First-principles data

According to DFT (PBEsol), a (10-10)-oriented surface of 4H-SiC (5.3 Å film, hydrogen-capped) has an electron affinity of 2.05 eV.
At the DFT (r2SCAN) level, a (100)-oriented surface of BiAgBa in P4/nmm, No. 129 (10.0 Å film) shows an electron affinity of 2.81 eV.
According to DFT (LDA), a (100)-oriented surface of AgNaF2 in C2/m, No. 12 (13.6 Å film) has an electron affinity of 4.30 eV.
According to DFT (r2SCAN), a (010) film of IrAsTe (about 12 Å thick, with Se for the outermost Te) has an electron affinity of 4.55 eV.
At the PBEsol+U level, a (010)-oriented surface of SnBi2FeO6 in P2_1/c, No. 14 (12.0 Å film) shows an electron affinity of 3.47 eV.
At the r²SCAN+rVV10 level, a 2D form of CdI2 shows an electron affinity of 3.73 eV.
According to HISS, the (001) surface of Pb2STe in C2/m (14.3 Å film) has an electron affinity of 3.40 eV.
According to WC, a (001)-oriented surface of InK4Br5 in I4/m, No. 87 (13.1 Å film) has an electron affinity of 1.55 eV.